Computed values

Ga15La16SbO48 (R-3, rhombohedral), start: r²SCAN
functional: GW (G0W0@r2SCAN)
calculated E_gap: 3.58 eV